Calculated properties

CsTcO4 [Pnma] by r²SCAN -> mean Bader basin volume (Cs) 35.1 Å³, mean Bader basin volume (Tc) 11.3 Å³, mean Bader basin volume (O) 18.8 Å³
H2 I3 Na1 [Cmc2₁] by r2SCAN+rVV10 -> mean Bader basin volume (Na) 9.9 Å³, mean Bader basin volume (H) 8.0 Å³, mean Bader basin volume (I) 52.5 Å³